Computed values

Crystal, Symmetry, System, Method, Result
La4Rh3, I-43d, -, DFT-PBE, average DOS within approximately ±0.4 eV of the Fermi level 0.583 states/eV per atom
MoCo, R-3m, "(0001) plane strained biaxially by +1.5%, remaining dimensions unchanged", DFT-PBE, average DOS within approximately ±0.4 eV of the Fermi level 1.171 states/eV per atom; largest single-site spin moment (m_max) 1.043 μB; strain-induced change in total energy 10.42 meV/atom; average in-plane stress (tensile positive) 7.829 GPa
W3TiS7Se, P3m1, -, DFT-r2SCAN, average DOS within approximately ±0.4 eV of the Fermi level 0.153 states/eV per atom
Ti7NbC4, R3m, -, rev-vdW-DF2, average DOS within approximately ±0.4 eV of the Fermi level 0.572 states/eV per atom
ZnBi, Pbca, -, DFT (LDA), average DOS within approximately ±0.4 eV of the Fermi level 0.120 states/eV per atom
NbW3S7Se, P3m1, -, r2SCAN+rVV10, average DOS within approximately ±0.4 eV of the Fermi level 0.183 states/eV per atom
VNbO4, P2_1/c, -, vdW-DF, average DOS within approximately ±0.4 eV of the Fermi level 0.526 states/eV per atom; spin polarization around the Fermi energy 92.01 %; largest single-site spin moment (m_max) 1.753 μB
Zr2Si4CGe5, P3m1, -, DFT-PBE, average DOS within approximately ±0.4 eV of the Fermi level 0.605 states/eV per atom